Task: estimate the r²SCAN+rVV10 result for a (10-10) slab of hexagonal NiPtY (P-62m, no. 189) (11.7-Å-thick slab).
Answer: average DOS within approximately ±0.2 eV of the Fermi level 0.662 states/eV per atom

Q: What does DFT (LDA) give for a (100) slab of orthorhombic FeTaSi (Pnma, no. 62) (6.1-Å-thick slab) (remark: doubtful: the result may owe much to the strain of another method's geometry)?
A: The average DOS within approximately ±0.2 eV of the Fermi level is 1.102 states/eV per atom, the near-EF spin polarization is -18.14 % and the highest spin moment of any atom is 2.071 Bohr magnetons.

Task: estimate the DFT (LDA) result for monoclinic MnCoS3 (P21/m, no. 11).
Answer: average DOS within approximately ±0.2 eV of the Fermi level 0.495 states/eV per atom, near-EF spin polarization -13.76 % and highest spin moment of any atom 2.076 Bohr magnetons

Q: What does AM05 give for tetragonal Mo8V (I4/mmm, no. 139)?
A: The average DOS within approximately ±0.2 eV of the Fermi level is 0.556 states/eV per atom.